Calculated properties

Y₃Sn₅Bi₂ (Cmmm) was studied in r2SCAN+rVV10, where its bulk modulus equals 63 GPa.